{"formula": "SrCoO2F", "sg": "Imm2", "xc": "r²SCAN+U", "crystallographic density D_x [g/cm^3]": 5.17, "formation energy ΔE_cp relative to the most competing phases [meV atom⁻¹]": 37}
{"formula": "Cs5KAsI3", "sg": "P2_1/m, No. 11", "xc": "DFT-r2SCAN", "heat of formation [eV per atom]": -1.2}
{"formula": "Mg3Mo", "sg": "P4/nmm, No. 129", "xc": "DFT-r2SCAN", "crystallographic density D_x [g/cm^3]": 3.43, "formation energy ΔE_cp relative to the most competing phases [meV atom⁻¹]": 75, "cohesive energy per atom [eV per atom]": 2.62, "Fermi-level density of states [per eV per atom]": 0.49}
{"formula": "rock-salt CrN", "xc": "DFT-HSE06", "calculated energy band gap [eV]": 1.5}
{"formula": "(10-1)-oriented CrIr2MoO10 surface", "sg": "P1, No. 1", "xc": "DFT-r2SCAN", "specific surface energy [J/m2]": 1.0}
{"formula": "TiRuO4", "sg": "P2_1/c, No. 14", "xc": "DFT-r2SCAN", "crystallographic density D_x [g/cm^3]": 5.63, "formation energy ΔE_cp relative to the most competing phases [meV atom⁻¹]": 14, "cohesive energy per atom [eV per atom]": 5.97, "Fermi-level density of states [per eV per atom]": 0.21}
{"formula": "La2Co3", "sg": "Cmce, No. 64", "xc": "DFT-r2SCAN", "crystallographic density D_x [g/cm^3]": 7.56, "formation energy ΔE_cp relative to the most competing phases [meV atom⁻¹]": 37, "cohesive energy per atom [eV per atom]": 4.43, "Fermi-level density of states [per eV per atom]": 0.69}
{"formula": "TiTl2", "sg": "C2/m, No. 12", "case": "double counting: fixed, bands: r2scan, kelvin: 600", "xc": "r²SCAN+DMFT at 600 K with a fixed double counting, paramagnetic", "DMFT gap in the paramagnetic phase [eV]": 0.0, "m*/m_DFT from DMFT": 1.37, "largest long-lived local moment along one axis in paramagnetic DMFT [μ_B]": 0.35, "largest single-axis instantaneous local moment from dynamical mean-field theory [μ_B]": 1.67}
{"formula": "MgSi", "sg": "Cmcm, No. 63", "case": "without spin polarization", "xc": "DFT-r2SCAN", "crystallographic density D_x [g/cm^3]": 2.05, "cohesive energy per atom [eV per atom]": 3.07, "Fermi-level density of states [per eV per atom]": 0.191}
{"formula": "Cu3Os4O12", "sg": "Im-3", "xc": "DFT-r2SCAN", "V/N [Å³/atom]": 11}
{"formula": "(100)-oriented triclinic RhBi2 surface", "xc": "r²SCAN+rVV10", "electron work function [eV]": 3.9}
{"formula": "Th4Mn2Ni8Be3Si3As4N4", "sg": "I4/mmm", "xc": "DFT-r2SCAN", "heat of formation [eV per atom]": -0.8}